{"formula": "AgAlSiTe4", "sg": "I-4", "xc": "r²SCAN+rVV10", "shear modulus G [GPa]": 19.1, "modulus of elasticity in tension [GPa]": 48.6, "transverse contraction ratio": 0.27, "D_calc [g cm⁻³]": 5.26, "bulk modulus of elasticity [GPa]": 35.0, "universal elastic anisotropy index": 0.96}
{"formula": "Sc8Ag", "sg": "I4/mmm", "xc": "r2SCAN", "minimum scandium–silver bond distance d_min [Å]": 3.03, "Sc–Sc nearest-neighbor distance [Å]": 3.10}